Computed values

r²SCAN+rVV10 predicts that orthorhombic silver tantalum fluoride (AgTaF8) (space group No. 60) has a shear modulus G of 14 GPa and an elastic modulus (E) of 35 GPa.

HSE gives hexagonal calcium magnesium aluminum oxide (CaMg2Al6O12) (space group No. 174) (remark: without LO-TO splitting) a top zone-centre optical mode of 799 cm^-1.

r²SCAN gives La4Ni2O9 (space group P42/nnm) a largest atomic magnetic moment of 0.85 μB, a Js of 0.00 T and a ferromagnetic stabilization energy relative to the lowest competing magnetic order of -2 meV per magnetic atom.

band alignment (HSE06, as a correction to r²SCAN+rVV10) gives the (001) facet of tetragonal Li2CdSiSe4 (space group No. 121) (against: water) (remark: about 1.3 eV less on a face of like energy) a HER driving force of conduction-band electrons at pH 7 from HSE06 of 1.94 eV.

r²SCAN+rVV10 predicts that PdSnTe3 (space group R-3m) has a ΔHf of -0.31 eV/atom.

r²SCAN predicts that tetragonal yttrium hafnium copper telluride (Y2Hf2CuTe2) (space group No. 139) has a ΔHf of -0.81 eV/atom.

r²SCAN+rVV10 gives monoclinic NdBi15SbOSe10 (space group No. 6) an average volume per atom of 30.5 Å^3/atom.

r²SCAN+rVV10, against HSE06's band edges gives interstitial H in SbSe2 (space group Cmc21) an EC − ED of 0.85 eV, an acceptor energy level EA measured from the top of the valence band of 0.36 eV, a deepest defect level measured from the nearest band edge of 0.36 eV and a H⁺ interstitial formation energy at the valence band edge of 0.93 eV.

r²SCAN predicts that trigonal sodium cobalt iron selenide (Na2Co3Fe3Se6) (space group No. 143) has a largest atomic magnetic moment of 3.21 μB, a Js of 0.04 T and a ferromagnetic stabilization energy relative to the lowest competing magnetic order of -44 meV per magnetic atom.

r²SCAN predicts that monoclinic strontium calcium cadmium oxide (SrCa3Cd2O6) (space group No. 12) has a calculated energy gap of 2.88 eV.

r²SCAN predicts that A-site-ordered perovskite YCu3V4O12 has a crystallographic density Dx of 5.79 g/cm3, an energy above the convex hull of competing phases of 59 meV atom⁻¹, a cohesive energy of the solid of 5.71 eV/atom and a total DOS at the Fermi energy of 0.32 per eV per atom.

r²SCAN gives the (10-11) facet of rhombohedral GeSi (space group No. 166) a surface energy σ of 1.30 J/m².

r²SCAN gives tetragonal TlTi2OTe2 (space group No. 123) a largest atomic magnetic moment of 0.67 μB, a Js of 0.00 T, a spin polarization ratio at the Fermi energy (absolute value) of 0.00 % and a ferromagnetic stabilization energy relative to the lowest competing magnetic order of -61.9 meV per magnetic atom.

HSE06+D3 predicts that triclinic TlPbHgIn5(OH)16F8 (space group No. 2) has a net spin moment of 0.00 μ_B/atom.

HSE gives monoclinic NdYBI2Br6 (space group No. 5) (remark: 4f levels left out) a calculated energy gap of 3.40 eV.

r²SCAN predicts that the (0001) surface of Nb2Mo7C6O2N2 (space group P63/mmc) has a surface energy σ of 2.26 J/m².

r²SCAN+rVV10 predicts that the (111) facet of orthorhombic thorium monosilicide (space group No. 63) has a surface energy σ of 1.37 J/m².

r²SCAN gives tetragonal cadmium scandium nitride (CdSc5N5) (space group No. 123) a net spin moment of 0.00 μ_B/atom.

r²SCAN predicts that rhombohedral barium uranium phosphide (BaUP2) (space group No. 166) has a crystallographic density Dx of 6.40 g/cm3, an energy above the convex hull of competing phases of -7 meV atom⁻¹, a cohesive energy of the solid of 4.87 eV/atom and a total DOS at the Fermi energy of 0.62 per eV per atom.

r²SCAN predicts that the (031) facet of triclinic CuGe12Si16P3 (space group No. 1) (remark: may be polar) has a surface energy σ of 1.21 J/m².

HSE gives ZnGa2SiN4 (space group Pmn21) a calculated smallest valence-to-conduction band separation at the same k-point of 4.17 eV.

r²SCAN predicts that monoclinic Zr6GeTa2O18 (space group No. 15) has a shear modulus G of 81 GPa and an elastic modulus (E) of 209 GPa.

r²SCAN predicts that the (101) facet of triclinic Bi8In3IrTa3AsO28 (space group No. 1) (remark: may be polar) has a surface energy σ of 0.86 J/m².

HSE predicts that CaBe4SnO7 (space group P63mc) has a calculated energy gap of 6.50 eV.